Calculated properties

Q: What does DFT (PBE) give for V_Ge× in SnGeSi6 (space group P-42m, No. 111) (32-atom cell, chemical potentials of the pure elements)?
A: The formation energy is 2.59 eV.